First-principles data

B3LYP-D4/C-PCM gives the third transition state in the aqueous cleavage of the In-O bond of [In(OH)3-OSi(OH)3]⁻ (a cluster model of a silicate of In) by HF (3 further explicit waters, etchant at 1 mol/L, a path on which the metal first binds the new group; at this point: In-O breaks) an In–O_LG distance (LG: leaving group) of 2.664 Å and a magnitude of the unstable-mode frequency of 67 cm^-1.